Simulation summary

Task: estimate the r2SCAN+U+rVV10 result for monoclinic Cl8 Cu3 Pd1 (#12).
Answer: number of electrons in occupied 3d states per Cu atom 9.3, VBM-referenced center of mass of the occupied Cu 3d partial DOS -4.13 eV, number of electrons in occupied 4d states per Pd atom 8.8, VBM-referenced center of mass of the occupied Pd 4d partial DOS -1.83 eV, number of electrons in occupied 3p states per Cl atom 5.4 and VBM-referenced center of mass of the occupied Cl 3p partial DOS -3.09 eV

Task: estimate the r²SCAN result for trigonal C1 Ga1 Nb1 Ta1 (#164).
Answer: number of electrons in occupied 5d states per Ta atom 3.9, EF-referenced center of mass of the occupied Ta 5d partial DOS -3.67 eV, number of electrons in occupied 4d states per Nb atom 4.1, EF-referenced center of mass of the occupied Nb 4d partial DOS -3.33 eV, number of electrons in occupied 4s states per Ga atom 1.1 and EF-referenced center of mass of the occupied Ga 4s partial DOS -6.72 eV